Simulation summary

Formula; Symmetry; System; Theory; Remark; ω_max(Γ) [cm⁻¹]
tetragonal V₂Sn; No. 139; -1% isotropic strain within the (100) plane; HSE06; without LO-TO splitting; 289
full-Heusler MnCo₂Sn; -; -1.5% isotropic strain within the (001) plane; PET-OMat-S (machine-learned potential); without LO-TO splitting; 248
monoclinic Be₃ZnSeTe₃; No. 6; +1% isotropic strain within the (100) plane; r2SCAN; without LO-TO splitting; 508
tetragonal MgIn₃; No. 139; at the lattice parameters of TiIn₃; HSE06; without LO-TO splitting; 233
monoclinic Rb₃Ag₂AuCl₆; No. 12; -; HSE06; without LO-TO splitting; 336
BaAu; R-3m; on the lattice of BaIr; PET-OMat-S (machine-learned potential); without LO-TO splitting; 138
monoclinic W₂SnS₃Se₃; No. 8; +0.8% isotropic strain within the (001) plane; r2SCAN+D3(BJ); without LO-TO splitting; 381
rhombohedral RuPt₄; No. 166; -; PBEsol; without LO-TO splitting; 222